Relaxed structures from a DFT study of Ge on Al's site next to La on Al's site in Al2O3 (R-3c)

They can include metastable forms, forms that only their symmetry keeps from distorting, and reference structures, such as a clean host or a free molecule. Many lattices were held, and may come from another functional. Learned potentials proposed many of the starting structures, and made any amorphous part.

A supercell with the defect (74 Al, 1 Ge, 1 La and 114 O atoms, net moment 1 μB), relaxed in HSE06:
190
Lattice="4.7596 10.9917 -4.3321 7.1393 -9.6178 -4.3321 -11.8989 -1.374 -4.3321" pbc="T T T"
Al 0.004 -0.002 -11.083
Al 0.003 -2.758 -10.604
Al -2.372 1.365 -10.604
Al 2.383 1.371 -10.577
O -0.912 -4.138 -9.76
O -3.081 -2.898 -9.785
O 1.653 -2.847 -9.754
O -0.693 -1.271 -9.766
O 4.04 -1.251 -9.755
O -3.225 -0.054 -9.825
O 6.222 0.005 -9.764
O -0.716 1.267 -9.758
O -3.089 2.891 -9.778
O -3.106 5.397 -9.76
O -3.116 -5.392 -9.739
O 1.465 0.001 -9.748
O 4.039 1.264 -9.75
O 1.655 2.844 -9.733
O -0.918 4.117 -9.739
Al -2.323 -1.42 -8.978
Al -4.743 2.827 -8.957
Al -4.768 -5.514 -8.9
Al 0.008 -5.492 -8.9
Al 2.394 -1.368 -8.908
Al 7.138 -1.365 -8.904
Al 0.007 2.748 -8.9
Al 4.767 2.744 -8.897
Al -2.403 6.872 -8.9
Al -4.771 -8.255 -8.421
Al -2.374 -4.146 -8.426
Al 2.401 -4.122 -8.429
Al 0.013 0.005 -8.437
Al 4.773 0.008 -8.417
Al 9.507 0.005 -8.427
Al -2.38 4.146 -8.418
Al 2.388 4.097 -8.417
Al -4.769 8.264 -8.424
La -4.743 -0.001 -7.858
O -3.841 -9.621 -7.58
O -6.411 -8.36 -7.588
O -1.665 -8.354 -7.561
O -4.035 -6.799 -7.568
O 0.732 -6.778 -7.6
O -6.224 -5.506 -7.583
O -1.45 -5.51 -7.576
O 3.309 -5.483 -7.564
O -4.03 -4.337 -7.572
O 0.767 -4.27 -7.582
O 5.495 -4.228 -7.577
O -1.489 -2.707 -7.615
O -6.42 -2.621 -7.595
O 3.114 -2.635 -7.592
O 7.869 -2.636 -7.586
O -3.646 -1.839 -7.616
O 0.948 -1.371 -7.592
O 5.675 -1.393 -7.609
O 10.439 -1.368 -7.593
O -6.862 -0.096 -7.56
O -1.682 -0.069 -7.647
O 3.12 -0.111 -7.584
O 7.859 -0.116 -7.59
O 0.735 1.484 -7.578
O 5.493 1.495 -7.583
O 10.27 1.485 -7.614
O -3.801 1.9 -7.572
O -6.205 2.743 -7.591
O 3.305 2.744 -7.58
O 8.07 2.737 -7.588
O -1.391 2.808 -7.571
O 0.756 4.02 -7.566
O 5.475 4.026 -7.602
O -4.05 4.172 -7.614
O -6.422 5.621 -7.585
O -1.648 5.627 -7.575
O 3.112 5.593 -7.573
O -3.829 6.918 -7.578
O -6.411 8.132 -7.59
O -1.64 8.154 -7.603
O -4.037 9.735 -7.569
O 0.923 6.847 -7.545
Al -7.143 -6.876 -6.744
Al -2.383 -6.88 -6.728
Al 2.377 -6.86 -6.732
Al -4.803 -2.909 -6.717
Al 0.108 -2.79 -6.744
Al 4.759 -2.75 -6.746
Al 9.521 -2.745 -6.749
Al -7.247 1.45 -6.703
Al 2.386 1.371 -6.739
Al 7.139 1.372 -6.662
Al -2.278 1.468 -6.707
Al -0.001 5.492 -6.723
Al 4.761 5.497 -6.74
Al -4.765 5.57 -6.744
Al -2.384 9.622 -6.736
Al -4.754 -5.554 -6.252
Al -0.001 -5.515 -6.253
Al -7.252 -1.368 -6.261
Al 2.382 -1.371 -6.265
Al 7.129 -1.377 -6.269
Al -9.568 2.761 -6.253
Al 0.038 2.778 -6.254
Al 4.769 2.76 -6.262
Al -4.707 2.858 -6.26
Al -2.369 6.883 -6.253
Al 7.146 6.876 -6.267
Al 2.38 -9.608 -6.248
Al 4.759 -5.503 -6.248
Ge -2.315 -1.514 -6.189
Al 2.373 6.871 -6.24
O -5.474 -1.438 -5.535
O 6.33 0.067 -5.48
O -3.241 0.298 -5.494
O -5.682 1.371 -5.511
O 6.418 2.731 -5.476
O 4.03 -9.731 -5.436
O 1.648 -8.134 -5.418
O 6.401 -8.138 -5.425
O -0.919 -6.882 -5.416
O 3.835 -6.876 -5.415
O -3.104 -5.649 -5.401
O 1.651 -5.622 -5.419
O 6.404 -5.614 -5.407
O -5.526 -4.045 -5.416
O -0.714 -4.028 -5.404
O 4.042 -4.021 -5.412
O -3.373 -2.94 -5.366
O 1.511 -2.785 -5.428
O 6.218 -2.755 -5.412
O -8.081 -2.748 -5.41
O -10.266 -1.485 -5.399
O -0.535 -1.515 -5.405
O 4.015 -1.511 -5.429
O -7.914 0.125 -5.357
O 1.651 0.119 -5.424
O -10.461 1.372 -5.408
O -0.911 1.384 -5.419
O 3.808 1.379 -5.437
O -7.895 2.649 -5.407
O 1.652 2.644 -5.405
O -3.077 2.729 -5.367
O 4.027 4.24 -5.409
O -5.487 4.261 -5.412
O -0.712 4.251 -5.405
O -3.295 5.529 -5.402
O 1.463 5.5 -5.397
O 6.203 5.529 -5.429
O -0.725 6.767 -5.417
O 4.024 6.765 -5.419
O 1.645 8.363 -5.427
O 6.405 8.353 -5.416
O 3.826 9.617 -5.432
Al 4.753 -8.25 -4.574
Al 2.397 -4.149 -4.576
Al -4.792 0.024 -4.55
Al 0.022 0.017 -4.555
Al 4.692 -0.021 -4.625
Al 2.375 4.129 -4.565
Al 4.75 8.251 -4.579
Al -2.356 -4.197 -4.533
Al -9.553 0.003 -4.549
Al -2.357 4.17 -4.549
Al 2.379 -6.889 -4.083
Al -4.747 -2.786 -4.065
Al 0.021 -2.767 -4.081
Al 4.754 -2.758 -4.1
Al -7.177 1.368 -4.078
Al -2.406 1.42 -4.089
Al 2.375 1.371 -4.084
Al 0.007 5.509 -4.086
Al 4.757 5.502 -4.094
O 3.105 -5.394 -3.255
O 0.928 -4.127 -3.251
O -1.654 -2.866 -3.266
O -4.03 -1.26 -3.296
O 3.187 -0.083 -3.272
O -6.22 0.003 -3.269
O -1.485 0 -3.298
O 3.108 -2.876 -3.246
O 0.702 -1.273 -3.225
O -4.049 1.272 -3.243
O 0.715 1.261 -3.248
O -1.646 2.868 -3.233
O 3.036 2.894 -3.233
O 0.898 4.136 -3.235
O 3.107 5.389 -3.248
Al -2.38 -1.374 -2.423
Al 2.335 -1.41 -2.405
Al -0.009 2.747 -2.4
Al -0.007 -0.002 -1.92
